DFT results

LaNiGa2 (space group Cmmm) / r²SCAN / longest La bond length in the first coordination shell: 3.379 Å
LaScSi₂O₇ (space group C2, no. 5), P = 16 GPa / GGA-PBEsol / longest La bond length in the first coordination shell: 2.456 Å / dilatation ΔV/V: -12.20 %
LaZn₂ (space group Imma, no. 74), +1.6% equibiaxial strain in (001) / r²SCAN / longest La bond length in the first coordination shell: 3.941 Å / lattice strain perpendicular to the (001) planes: -2.355 %
LaTa₃O₉ (space group C2/m, no. 12), ε_[001] = -1.6%, uniaxial / GGA-PBEsol / longest La bond length in the first coordination shell: 2.784 Å / average Poisson strain: 0.598 %
YLaSiGeO₇ (space group P1, no. 1), +1.2% equibiaxial strain in (010) / GGA-PBEsol / longest La bond length in the first coordination shell: 2.574 Å / lattice strain perpendicular to the (010) planes: -1.164 %
La₂Pd₂ZnSn (space group Pc, no. 7), +2.4% equibiaxial strain in (100) / GGA-PBEsol / longest La bond length in the first coordination shell: 3.927 Å / lattice strain perpendicular to the (100) planes: -4.468 %
orthorhombic La₂TiO₅, ε_[100] = -2%, uniaxial / GGA-PBE / longest La bond length in the first coordination shell: 2.581 Å / average Poisson strain: 0.658 %
NaLaZr₂O₆ (space group Pmm2, no. 25), P = 9 GPa / GGA-PBE / longest La bond length in the first coordination shell: 2.705 Å / dilatation ΔV/V: -6.027 %
SrLa₂SnO₆ (space group P2₁/c, no. 14), P = 6 GPa / GGA-PBEsol / longest La bond length in the first coordination shell: 2.584 Å / dilatation ΔV/V: -5.508 %
orthorhombic LaScO3 (space group Pnma), +1.2% biaxial strain in the (001) plane / GGA-PBE / longest La bond length in the first coordination shell: 2.936 Å / lattice strain perpendicular to the (001) planes: -0.960 %
La₂PdNiGa₄ (space group Amm2, no. 38), ε_[010] = +1%, uniaxial / GGA-PBEsol / longest La bond length in the first coordination shell: 3.414 Å / average Poisson strain: -0.262 %
CeLaZn₄ (space group Imm2, no. 44), +1.5% equibiaxial strain in (001) / GGA-PBEsol / longest La bond length in the first coordination shell: 3.782 Å / lattice strain perpendicular to the (001) planes: -2.262 %